According to r2SCAN, Ti2Pt2SnSi (P-4m2) has a shear sound speed (polycrystalline) of 2.708 km/s and a Debye temperature derived from elastic moduli of 342.3 K.

At the EAM (force field) level, Zr3TiAg2Cu2 (I4mm) shows a shear sound speed (polycrystalline) of 2.022 km/s and a Debye temperature derived from elastic moduli of 258.7 K.